DFT results

DFT (LDA) predicts that a two-dimensional (2D) nanosheet of AsTaSe$_{4}$ has a calculated energy band gap of 0.00 eV.
optB88-vdW gives Sn$_{3}$S$_{2}$Se$_{4}$ [No. 12] a volume of 26.5 Å³/atom.